First-principles data

monoclinic HfO2 (space group P2_1/c), Lu at the Hf position complexed with Cu in an interstitial position (Lu_Hf–Cu_i), charge +1, spin 1/2, about C1 symmetry, nucleus: Hf with 7 O at 2.05 to 2.24 Å and 1 Cu at 2.55 Å, 2.55 Å from the atom with the most spin by r2SCAN on HSE06 geometries (remark: hardly checked against measurements for such a metal; the isotropic part lacks core polarization) => Hf-177 isotropic HFCC -6.25 MHz, dipolar ¹⁷⁷Hf hyperfine coupling constant T (A∥ = a_iso + 2T) -0.32 MHz